Computed values

## Hf$_{3}$ScN$_{4}$ (space group Pm$\bar{3}$m), dilute F solute
r2SCAN results
E$_{sol}$(F_N): -2.59 eV
solution energy of F on the N site at saturation: 2.70 eV
relaxation volume of F on the N site: 3.7 Å³

## InHf$_{2}$N (space group P6$_{3}$/mmc), dilute F solute
r2SCAN results
E$_{sol}$(F_N): -1.68 eV
solution energy of F on the N site at saturation: 3.34 eV
relaxation volume of F on the N site: 4.5 Å³